Simulation summary

[PW91] Ga2AlAs3 (Cm) (remark: doubtful: it includes the strain energy of another functional's geometry): formation energy from the elements = -0.4 eV/atom
[PET-OMat-S (machine-learned potential)] Pd6AlBBi (P-6): bulk modulus K = 135 GPa
[PET-OMAD-S (machine-learned potential)] hexagonal cadmium telluride (P6_3mc): elastic modulus C44 = 11.52 GPa, ν (Hill average) = 0.354, polycrystalline P-wave velocity = 3.153 km s⁻¹, polycrystalline shear wave velocity = 1.498 km s⁻¹, θ_D from the mean sound velocity = 154.4 K; vs measured: CdTe (F-43m): Poisson's ratio = 0.4, longitudinal speed of sound = 3.08 km/s; CdTe (sphalerite, F-43m): Debye temperature = 164 K (0 K); CdTe (zincblende, F-43m): transverse speed of sound = 1.7 km/s (300 K)
[PBE+D3(BJ)] AlB7N8 (P-6m2), external pressure of 1.5 GPa: relative change in volume ΔV/V_0 = -4.593 %
[DFT (PBE)] Mg14ZrSn (Amm2): formation energy from the elements = 0.0 eV/atom
[optB88-vdW] Pb4S2SeTe (P2/m), -0.5% biaxial strain parallel to (001): average volume per atom = 30 Å3/atom
[DFT (PBEsol)] BiSbTe3, sheet, +0.8% biaxial strain in its plane: calculated smallest direct gap = 0.993 eV
[PBE+U] Cr3AsF12 (Im-3m): total magnetic moment per atom = 0.2 Bohr magnetons per atom
[DFT (PBEsol)] PbAl2ZrO6 (P4/mmm), in the BaAl2ZrO6 lattice: average electron effective mass = 0.67 mₑ
[DFT (PBE)] ordered PdTe0.5Se1.5 (P2_1), uniaxially strained by -0.5% along [001]: N(E) within ~0.4 eV of E_F = 0.564 states/eV per atom
[optB88-vdW] ReSSe (P-3m1): bulk modulus K = 44 GPa
[RPBE] Hf3NbO8 (P4/mmm) (remark: doubtful: it includes the strain energy of another functional's geometry): formation energy from the elements = -2.9 eV/atom
[MACE-MPA-0 (machine-learned potential)] MnCo3Pt2Pd2 (Pmmm) (remark: without LO-TO splitting): maximum zone-center phonon frequency (no LO-TO splitting) = 211 1/cm
[DFT (r2SCAN)] HfMoS5 (Pm), external pressure of 2.5 GPa: average volume per atom = 23 Å3/atom
[PET-OMAD-S (machine-learned potential)] CaLaSn6 (P4/mmm): lowest zone-center optical phonon frequency (negative if imaginary) = 45.07 1/cm
[GW (G₀W₀@PBEsol)] Na3Li3Sb2 (P3m1), on the lattice of Na3Li3As2: calculated smallest direct gap = 2.004 eV